PET-OMAD-S (machine-learned potential) run on Ta2Rh (space group #140) finished: volume = 16.6 Å³ per atom
GFN1-xTB (tight binding) run on ordered Hf0.25Ti0.75O2 (space group #44) finished: volume = 9.9 Å³ per atom
PBEsol run on Hf2GeSiO8 (space group #82), +1.6% (001) biaxial strain finished: volume = 10.1 Å³ per atom
PW91 run on ordered ZnS0.5Se0.5 (space group #160) finished: volume = 22.2 Å³ per atom